DFT results

H2Se adsorbed on α-quartz SiO2(0001) with 9.7 geminal silanols per nm², coverage 0.70 per nm², intact; HSE06-D3//r2SCAN+rVV10 (remark: the same calculation in r2SCAN+rVV10 missed its lab check); adsorption energy (negative if bound): -0.28 eV
HfO2 [Pca21], Ti on Hf's site next to a vacancy of O, in its lowest form at each charge; DD-r2SCAN (remark: its two charges lie on unlike sites or axes; not checked against measurements); transition level above valence band (+2/+1): 3.68 eV; pressure coefficient of the transition level's height above the valence band (+2/+1): 12 meV/GPa; pressure coefficient of the transition level's depth below the conduction band (+2/+1): -1 meV/GPa